Calculated properties

With r2SCAN+U, we obtain for V3OF5 (C2/m) a band-gap shift per unit pressure of -7.9 meV/GPa, a theoretical V(dE_g/dV) of 0.99 eV, a theoretical direct-gap volume deformation potential a$_V$ of 1.00 eV, a volume dependence of the magnetic moment, ∂ln m/∂ln V of 0.16 and a bulk modulus B of 126 GPa. Calculations on As1 Mn2 O7 P1 (Cm, No. 8) with r2SCAN+U yield a band-gap shift per unit pressure of -3.5 meV/GPa, a theoretical V(dE_g/dV) of 0.37 eV, a theoretical direct-gap volume deformation potential a$_V$ of -0.64 eV, a volume dependence of the magnetic moment, ∂ln m/∂ln V of 0.03 and a bulk modulus B of 106 GPa.